First-principles data

At the r2SCAN shifted to the HSE06 gap level, monoclinic Li4PuO4 in No. 12 shows a n∞ of 1.81, an ε_inf of 3.26, an index of refraction n for 589 nm light of 1.84, a long-wavelength birefringence of 0.122, a birefringence at 589 nm of 0.138 and a V-number of 34.

At the r2SCAN shifted to the HSE06 gap level, trigonal AgAsF6 in No. 163 shows a n∞ of 1.48, an ε_inf of 2.20, an index of refraction n for 589 nm light of 1.49, a long-wavelength birefringence of 0.006, a birefringence at 589 nm of 0.007 and a V-number of 64.

According to r2SCAN+rVV10 shifted to the HSE06 gap, monoclinic PtSe2Cl2 in No. 12 has a n∞ of 3.20, an ε_inf of 10.2, an index of refraction n for 589 nm light of 4.59, a long-wavelength birefringence of 0.848, a birefringence at 589 nm of 2.312 and a direct absorption onset at α = 1 μm⁻¹ of 1.76 eV.

At the r2SCAN shifted to the HSE06 gap level, YAu2(SO4)4 in C2/m shows a n∞ of 1.83, an ε_inf of 3.33, an index of refraction n for 589 nm light of 1.97, a long-wavelength birefringence of 0.214, a birefringence at 589 nm of 0.443 and a direct absorption onset at α = 1 μm⁻¹ of 2.10 eV.

At the r2SCAN+rVV10 shifted to the HSE06 gap level, orthorhombic SiTe2 in No. 72 shows a n∞ of 2.80, an ε_inf of 7.83, an index of refraction n for 589 nm light of 3.27, a long-wavelength birefringence of 0.435, a birefringence at 589 nm of 0.638 and a direct absorption onset at α = 1 μm⁻¹ of 1.81 eV.

According to r2SCAN+rVV10 shifted to the HSE06 gap, rhombohedral LiBr3 in No. 166 has a n∞ of 2.25, an ε_inf of 5.06, an index of refraction n for 589 nm light of 2.49, a long-wavelength birefringence of 1.363, a birefringence at 589 nm of 1.799 and a direct absorption onset at α = 1 μm⁻¹ of 2.58 eV.

At the r2SCAN+rVV10 shifted to the HSE06 gap level, Sr4SnI4 in C2/m shows a n∞ of 2.47, an ε_inf of 6.12, an index of refraction n for 589 nm light of 2.83, a long-wavelength birefringence of 0.187, a birefringence at 589 nm of 0.520 and a direct absorption onset at α = 1 μm⁻¹ of 0.82 eV.

At the r2SCAN+rVV10 shifted to the HSE06 gap level, Cs3US4 in Cmmm shows a n∞ of 2.08, an ε_inf of 4.34, an index of refraction n for 589 nm light of 2.21, a long-wavelength birefringence of 0.184, a birefringence at 589 nm of 0.245 and a direct absorption onset at α = 1 μm⁻¹ of 2.61 eV.

According to r2SCAN+rVV10 shifted to the HSE06 gap, monoclinic CsInP2S7 in No. 5 has a n∞ of 2.22, an ε_inf of 4.91, an index of refraction n for 589 nm light of 2.32, a long-wavelength birefringence of 0.094, a birefringence at 589 nm of 0.126 and a V-number of 15.

At the r2SCAN+U shifted to the HSE06 gap level, orthorhombic TlFeMo2O8 in No. 62 shows a n∞ of 2.09, an ε_inf of 4.39, an index of refraction n for 589 nm light of 2.17, a long-wavelength birefringence of 0.020, a birefringence at 589 nm of 0.018 and a V-number of 19.

According to r2SCAN+rVV10 shifted to the HSE06 gap, K2DyBiSe4 in P2/m has a n∞ of 2.60, an ε_inf of 6.78, an index of refraction n for 589 nm light of 2.88, a long-wavelength birefringence of 0.229, a birefringence at 589 nm of 0.359 and a direct absorption onset at α = 1 μm⁻¹ of 2.75 eV.

According to r2SCAN shifted to the HSE06 gap, trigonal CsNp(AsO4)2 in No. 147 has a n∞ of 1.73, an ε_inf of 3.00, an index of refraction n for 589 nm light of 1.77, a long-wavelength birefringence of 0.042, a birefringence at 589 nm of 0.042 and a V-number of 27.

According to r2SCAN+rVV10 shifted to the HSE06 gap, tetragonal Rb4TlBr5 in No. 87 has a n∞ of 1.72, an ε_inf of 2.96, an index of refraction n for 589 nm light of 1.76, a long-wavelength birefringence of 0.011, a birefringence at 589 nm of 0.017 and a V-number of 25.

According to r2SCAN+U shifted to the HSE06 gap, orthorhombic Na6FeF8 in No. 71 has a n∞ of 1.36, an ε_inf of 1.86, an index of refraction n for 589 nm light of 1.37, a V-number of 77, a direct absorption onset at α = 1 μm⁻¹ of 7.46 eV and a calculated absorption onset relative to the band gap of 3.85 eV.

At the r2SCAN+rVV10 shifted to the HSE06 gap level, orthorhombic Ba3BiO3Cl3 in No. 62 shows a n∞ of 1.84, an ε_inf of 3.40, an index of refraction n for 589 nm light of 1.88, a long-wavelength birefringence of 0.023, a birefringence at 589 nm of 0.025 and a V-number of 34.

At the r2SCAN shifted to the HSE06 gap level, Sc2PaMoO8 in Cmmm shows a n∞ of 2.22, an ε_inf of 4.91, an index of refraction n for 589 nm light of 2.33, a long-wavelength birefringence of 0.163, a birefringence at 589 nm of 0.142 and a direct absorption onset at α = 1 μm⁻¹ of 2.33 eV.

According to r2SCAN shifted to the HSE06 gap, hexagonal ZnSe in No. 186 has a n∞ of 2.46, an ε_inf of 6.04, an index of refraction n for 589 nm light of 2.63, a long-wavelength birefringence of 0.004, a birefringence at 589 nm of 0.003 and a direct absorption onset at α = 1 μm⁻¹ of 2.46 eV. In experiments on ZnSe (F-43m), the electronic permittivity is 5.75 (286 K). In experiments on ZnSe (cubic, F-43m), the refractive index is 2.6 (single crystal, at 633 nm).

At the r2SCAN shifted to the HSE06 gap level, orthorhombic AuTaS3 in No. 62 shows a n∞ of 3.20, an ε_inf of 10.3, an index of refraction n for 589 nm light of 3.23, a long-wavelength birefringence of 0.340, a birefringence at 589 nm of 0.663 and a direct absorption onset at α = 1 μm⁻¹ of 0.97 eV.

According to r2SCAN+rVV10 shifted to the HSE06 gap, Rb3SmTm2Te6 in C2/m has a n∞ of 2.47, an ε_inf of 6.09, an index of refraction n for 589 nm light of 2.75, a long-wavelength birefringence of 0.152, a birefringence at 589 nm of 0.270 and a direct absorption onset at α = 1 μm⁻¹ of 2.90 eV.

According to r2SCAN+rVV10 shifted to the HSE06 gap, monoclinic Na3Ho2ScSe6 in No. 12 has a n∞ of 2.40, an ε_inf of 5.78, an index of refraction n for 589 nm light of 2.58, a long-wavelength birefringence of 0.151, a birefringence at 589 nm of 0.214 and a direct absorption onset at α = 1 μm⁻¹ of 3.29 eV.

According to r2SCAN shifted to the HSE06 gap, tetragonal K2PbHgF6 in No. 99 has a n∞ of 1.60, an ε_inf of 2.55, an index of refraction n for 589 nm light of 1.63, a long-wavelength birefringence of 0.006, a birefringence at 589 nm of 0.011 and a V-number of 25.

According to r2SCAN shifted to the HSE06 gap, cubic Ra2MgMoO6 in No. 225 has a n∞ of 2.21, an ε_inf of 4.87, an index of refraction n for 589 nm light of 2.30, a V-number of 17, a direct absorption onset at α = 1 μm⁻¹ of 3.78 eV and a calculated absorption onset relative to the band gap of 0.28 eV.

At the r2SCAN+rVV10 shifted to the HSE06 gap level, Rb3La2UTe6 in C2/m shows a n∞ of 2.38, an ε_inf of 5.66, an index of refraction n for 589 nm light of 2.37, a long-wavelength birefringence of 0.179, a birefringence at 589 nm of 0.037 and a direct absorption onset at α = 1 μm⁻¹ of 1.46 eV.

According to r2SCAN shifted to the HSE06 gap, orthorhombic La2PrNdO4Se3 in No. 38 has a n∞ of 2.61, an ε_inf of 6.80, an index of refraction n for 589 nm light of 3.14, a long-wavelength birefringence of 0.966, a birefringence at 589 nm of 1.998 and a direct absorption onset at α = 1 μm⁻¹ of 2.39 eV.